DFT results

crystal  space group  system  method  result  experiment
trigonal CdO₃Zn₂  P31m  -  CAM-B3LYP  computed lowest direct bandgap 4.782 eV  -
hexagonal GaInO₃  P6₃/mmc  -  optB88-vdW  computed lowest direct bandgap 1.841 eV  GaInO3 (β-Ga2O3 type, C2/m): band gap = 3.3 eV (approximate)
orthorhombic As₂K₃Na₆P  Immm  -1.5% equibiaxial strain in (010)  HSE06  computed lowest direct bandgap 1.410 eV; energy relative to the unstrained structure 1.566 meV/atom; average in-plane stress (tensile positive) -0.700 GPa  -
C40 chromium disilicide  P6₂22  -  evGW@r2SCAN  computed lowest direct bandgap 0.839 eV  smallest direct gap = 0.67 eV (optical absorption)
tetragonal Ga₂S₂Se  I4₁md  -  sX-LDA  computed lowest direct bandgap 3.026 eV  -
ClF  P21/c  at 3 GPa  DD-r2SCANH  computed lowest direct bandgap 5.706 eV  -
rhombohedral Mo₂SSe₂Te  R3m  +2.4% biaxial strain in (0001), no Poisson relaxation  HSE06+D3(BJ)  computed lowest direct bandgap 0.733 eV  -
monoclinic BeHgS₃Te₂Zn₃  Cm  -  HSE06  computed lowest direct bandgap 1.531 eV  -